Relaxed structures from a DFT study of an ordered alloy with Si on 1 of 8 In sites in InP (F-43m); neutral In7SiP8 cell of symmetry F-43m, in shear on (111) along [11-2]

They can include metastable forms, forms that only their symmetry keeps from distorting, and reference structures, such as a clean host or a free molecule. Many lattices were held, and may come from another functional.

The crystal with its guest (In7SiP8), relaxed in RPBE with its shear strain held at 36.75% and its other strains free:
{"group": "Cm", "cell": {"a": 13.496, "b": 8.704, "c": 9.36, "beta": 133.7}, "sites": [["In", "2a", 0.0004, 0, 0.51], ["In", "2a", 0.0009, 0.5, 0.5399], ["In", "2a", 0.5, 0, 0.9935], ["In", "4b", 0.2395, 0.2561, 0.4963], ["In", "4b", 0.2606, 0.2435, 0.0187], ["P", "2a", 0.2177, 0, 0.3279], ["P", "2a", 0.2443, 0.5, 0.3484], ["P", "2a", 0.2555, 0, 0.8605], ["P", "2a", 0.282, 0.5, 0.8942], ["P", "4b", 0.0001, 0.2587, 0.3832], ["P", "4b", 0.4996, 0.2748, 0.8636], ["Si", "2a", 0.4996, 0.5, 0.0021]]}

The crystal with its guest (In7SiP8), relaxed in RPBE with its shear strain held at 35% and its other strains free:
{"group": "Cm", "cell": {"a": 13.545, "b": 8.697, "c": 9.478, "beta": 134.3}, "sites": [["In", "2a", 0.0005, 0, 0.5059], ["In", "2a", 0.4999, 0, 0.9951], ["In", "2a", 0.5, 0, 0.5373], ["In", "4b", 0.2405, 0.2565, 0.4968], ["In", "4b", 0.2596, 0.2438, 0.0165], ["P", "2a", 0.219, 0, 0.3311], ["P", "2a", 0.2456, 0.5, 0.3506], ["P", "2a", 0.2545, 0, 0.8606], ["P", "2a", 0.2806, 0.5, 0.8929], ["P", "4b", 0.0001, 0.2593, 0.3815], ["P", "4b", 0.4998, 0.2744, 0.8665], ["Si", "2a", 0.4998, 0.5, 0.0037]]}
